Simulation summary

## Bi2S2Te (R-3m), nanosheet, 1L
HSE06+D3 results
average nearest-neighbor distance: 2.831 Å
separation of the outermost nuclei along the surface normal: 6.992 Å
lattice parameter a: 4.131 Å

## Al2V2O7 (C2/c), Vac_O^0 (site 3 of 4), 44 atoms per supercell, pure elements as reference
r²SCAN results
remark: doubtful: it includes the strain energy of another functional's geometry
E_form: 5.1 eV